Computed values

Formula, Space group, System, Functional, Result
Co3Sn2, Pnma, -, PBEsol, density 9.60 g/cm³; energy above competing phases 63 meV/atom; states at Fermi level 1.04 per eV per atom
silicon monotelluride (SiTe), Pnma, (011) surface, r2SCAN+rVV10, surface energy 0.21 J/m²
Y₄TeS₂, R3̄m, -, r2SCAN+rVV10, volume 25.2 Å³ per atom
AuRbS, Cmcm, -, AMSET (on HSE06's bands), mobility of electrons in the photodiode 17.0 cm²/(V s); mobility of holes in the photodiode 5.3 cm²/(V s)
AlCuOSe, P4/nmm, -, "r2SCAN, with independent particles", film's extinction coefficient k at 365 nm 1.43; film's refractive index n at 365 nm 1.91
Ga₃CdBa, I4̄m2, (103) surface, r2SCAN, surface energy 0.77 J/m²
Bi₂NiTi₄, I4/mcm, -, "r2SCAN+rVV10, from the optical spectrum", plasma energy of the free electrons 1.10 eV
PuNi3-type Ir₃Y, -, (022̄1) surface, r2SCAN, surface energy 2.16 J/m²